Simulation summary

In on the Al site in tetragonal ZrRhAl2 [P4/mmm] (1/16 substitution) was studied in r2SCAN+SOC, where its density of states within about 0.4 eV of the Fermi level equals 0.545 states/eV per atom.

Within GGA-PBEsol, Lu on the Sc site in a sheet of ScOBr (1/8 substitution) is found to have a substitution energy of -0.05 eV.

As measured, VPt3 (phase not stated) has an ordered moment of 1 μB (for V, 1.7 K, atomically ordered). TiAl3-type VPt3 was studied in r²SCAN, where its density of states within about 0.4 eV of the Fermi level equals 0.853 states/eV per atom, its spin polarisation near the Fermi level equals 36.77 % and its largest spin moment on one atom equals 1.350 μB.

Within EV93, the (11-20) surface plane of trigonal Pb2CdSTe2 [P-3m1] (film thickness 6.5 Å) is found to have an electron affinity of 3.39 eV.

The (0 1 0) surface plane of orthorhombic Nb2Co3Cu [Ama2] (film thickness 12.3 Å) was studied in GGA-PBEsol, where its surface energy equals 2.69 J/m².

Within r²SCAN, monoclinic Ti2V2C3 [C2/m] is found to have a lattice constant a of 10.07 Å, a lattice constant b of 3.025 Å, a lattice constant c of 5.121 Å, a density of 5.126 g/cm³, a mean distance to the nearest neighbour of 2.038 Å and a β of the conventional cell of 104.0 °.

monoclinic Cu2InSeS2 [Cc] was studied in r²SCAN, where its formation energy equals -0.52 eV per atom.

Within TM, neutral Ar at an interstitial site in β-Po (32-atom cell, chemical potentials of the pure elements) (remark: doubtful: it includes the strain energy of another functional's geometry) is found to have a formation energy of 3.04 eV.

Within PET-MAD-S 1.6 (machine-learned potential), Ge substituting for Al in CaAl2Te4 [Cccm] (1 in 12) is found to have a substitution energy of 1.60 eV.

Se on the Cd site in rhombohedral CdCN2 [R-3m] (1/8 substitution) was studied in HSEsol, where its calculated widest gap near the Fermi level equals 2.981 eV and its calculated gap between filled and empty levels equals 2.981 eV.

As on the Pb site (11-fold site) in orthorhombic Ba3Pb5 [Cmcm] (1/20 substitution) was studied in HSE, where its density of states within about 0.4 eV of the Fermi level equals 0.383 states/eV per atom.

Within PET-OMat-S (machine-learned potential), orthorhombic Mg2Zn3SSe4 [Imm2] is found to have a shear modulus (Hill average) of 22.56 GPa, a Young's modulus (Hill average) of 59.24 GPa, a Poisson's ratio (Hill average) of 0.313, a longitudinal speed of sound in a polycrystal of 4.513 km/s, a transverse speed of sound in a polycrystal of 2.353 km/s and an elastic Debye temperature of 271.2 K.

Neutral antisite Sc on the Mn sublattice in orthorhombic ScMnRh6 [Pmmm] (supercell of 32 atoms) was studied in HISS, where its net spin moment of the cell equals 4.399 μB and its largest spin moment on one atom equals 4.370 μB.

Within GGA-PBEsol, Y on the La site (next to 12 Al and 4 Ga) in tetragonal La2GaAl7 [P4mm] (1/8 substitution) is found to have a lattice constant a of 4.250 Å, a lattice constant c of 11.26 Å, a mean distance from the doped site to its 16 nearest neighbours of 3.364 Å and a change in volume per atom of -0.747 %.

Within r2SCAN+rVV10, the (1 1 0) surface plane of monoclinic Ca2Nb2O7 [C2/m] (film thickness 16.4 Å) is found to have a surface energy of 0.92 J/m².

Within GGA-PBEsol, the (1 0 0) surface plane of tetragonal Fe2PtNi [I4/mmm] (film thickness 5.5 Å) is found to have a surface energy of 2.63 J/m².

The (1 0 0) surface plane of monoclinic Y2Sc2AlN5 [C2/m] (film thickness 18.8 Å) was studied in HSE, where its electron affinity equals 2.56 eV.

Within r²SCAN, the (1 1 0) surface plane of tetragonal FePt4 [I4/m] (film thickness 4.3 Å) is found to have a mean distance to the nearest neighbour of 2.586 Å, a distance between the film's outermost nuclei of 3.028 Å and a shortest distance between two atoms of 2.565 Å.

Nb2W [I4/mmm] was studied in LDA, where its density of states within about 0.2 eV of the Fermi level equals 0.963 states/eV per atom and its mean Fermi velocity equals 5.284 10⁵ m/s.

The (010) surface of CuInGa3 [P21/m] (7.8 Å film) was studied in HSEsol, where its work function equals 4.32 eV.

Within GGA-PBEsol, trigonal La2Pt3PdSn2 [P3m1] is found to have a volume of 21.4 Å³ per atom.

Within r2SCAN+SOC, the (1 0 0) surface plane of tetragonal BaSr8Ca4 [I4/m] (film thickness 22.1 Å) (remark: doubtful: it includes the strain energy of another functional's geometry) is found to have a surface energy of 0.45 J/m².

As on the S site in rhombohedral RaSrS2 [R-3m] (1/14 substitution) was studied in r²SCAN, where its calculated widest gap near the Fermi level equals 1.271 eV and its calculated gap between filled and empty levels equals 0.402 eV.

Within EAM (force field), tetragonal Ag3Cu [P4/nmm] is found to have an elastic constant C44 of 52.03 GPa, a Poisson's ratio (Hill average) of 0.368, a longitudinal speed of sound in a polycrystal of 3.942 km/s, a transverse speed of sound in a polycrystal of 1.802 km/s and an elastic Debye temperature of 241.3 K.

monoclinic KSnFBr2 [P21/m] was studied in PET-MAD-S 1.6+D3(BJ) (machine-learned potential), where its bulk modulus equals 18 GPa.

Within GGA-PBEsol, Mg5Bi [R32] is found to have a density of states within about 0.2 eV of the Fermi level of 0.478 states/eV per atom.

Ge substituting for B in CaB2H8 [P42/m] (1 in 8) was studied in mBJ, where its net spin moment of the cell equals 1 μB and its largest spin moment on one atom equals 0.155 μB.

Within LDA+U, the (1 0 0) surface plane of monoclinic Ti4CO5 [C2/m] (film thickness 18.3 Å) is found to have a calculated band gap of 0.00 eV.

The (1 0 0) surface plane of orthorhombic ZrMoO4 [Cmmm] (film thickness 10.0 Å) was studied in r²SCAN, where its magnetic moment equals 0.33 μB per atom.

Within HLE17, a neutral F monovacancy in rhombohedral RuGaF6 [R-3] (supercell of 32 atoms) is found to have a net spin moment of the cell of 5 μB and a largest spin moment on one atom of 1.873 μB.

orthorhombic Sc3InN4 [Pmmn] was studied in GGA-PBEsol, where its formation energy equals -1.49 eV per atom.

The (11-20) surface plane of rhombohedral Mg2Cd3S3Te2 [R3m] (film thickness 8.5 Å) was studied in r²SCAN, where its calculated smallest direct gap equals 2.043 eV.